Simulation summary

Formula & Symmetry & System & Functional & Result \\
\hline
HfS₈Zr₃ & P4̄m2 & - & GGA-PBE & directional harmonic mean hole mass ⟨1/mh*⟩⁻¹ 0.392 m0 \\
O₇WZn₄ & F4̄3m & - & GGA-PBEsol & directional harmonic mean hole mass ⟨1/mh*⟩⁻¹ 1.946 m0; Voigt–Reuss–Hill shear modulus 36.85 GPa; Young's modulus E in the Hill approximation 102.8 GPa; C11 188.9 GPa; C12 148.6 GPa \\
Al₂N₇Sc₅ & R3̄m & uniaxially strained by +1% along [0001] & GGA-PBE & directional harmonic mean hole mass ⟨1/mh*⟩⁻¹ 0.418 m0; E_strained − E_unstrained 1.353 meV per atom; axial stress under uniaxial loading (tensile positive) 4.276 GPa \\
Mo₄SSe₇ & - & free-standing 2D crystal, biaxial in-plane strain ε = +2% & GGA-PBEsol & directional harmonic mean hole mass ⟨1/mh*⟩⁻¹ 0.585 m0; E_strained − E_unstrained 9.946 meV per atom; average in-plane stress (tensile positive) 2.676 N/m \\